| Formula | Symmetry | System | Method | Remark | Result |
|---|---|---|---|---|---|
| alpha-CsO4Re | #141 | (001) surface, 11.0 Å film | r²SCAN | - | calculated Eg (direct) 4.559 eV |
| Ba2IrO4 | #139 | (001) surface, 19.8 Å film | TM | doubtful: it includes the strain energy of another functional's geometry | surface energy γ 0.54 J/m2 |
| C4SiTiW2 | #156 | (11-20) surface, 8.0 Å film | DFT-LDA | - | E_vac − E_CBM 4.54 eV |
| Br6Cs2IrLi | #164 | (11-20) surface, 14.9 Å film | GGA-PBEsol | - | VBM depth below vacuum 5.13 eV |
| Rh8V | #139 | - | GGA-PBEsol | - | elastic stiffness c33 441.5 GPa; elastic stiffness c44 209.8 GPa; νH 0.258; vL (polycrystal) 6.518 km/s; aggregate shear-wave velocity VS 3.721 km/s; Debye characteristic temperature from elastic data 518.5 K |
| Co2Ni4Pd3 | #12 | (001) surface, 16.5 Å film | EAM (force field) | - | surface energy γ 1.75 J/m2 |
| Ru3V | #221 | - | PET-OMat-S (machine-learned potential) | - | formation energy per atom -0.07 eV atom⁻¹ |
| Sr2CN2F2 | P-3m1 | - | GGA-PBEsol | - | volume per atom 16.5 Å^3/atom |